DFT results

compound; symmetry; functional; result
NiAu₄Zn₂; I4/mmm; r²SCAN; "quadrupole coupling size (Au) 280 MHz; highest NQR line (Au) 159 MHz"
Rh₄IrZn; Pmmm; r²SCAN; "field gradient Vzz (Ir) 0.83 ×10²¹ V/m²; field gradient's asymmetry (Ir) 0.50; quadrupole coupling size (Ir) 16.4 MHz; highest NQR line (Ir) 8.55 MHz"